1. PtNi5 (110) surface in P4/mmm, slab thickness = 3.6 Å: r2SCAN+rVV10 net magnetization 0.74 μ_B/atom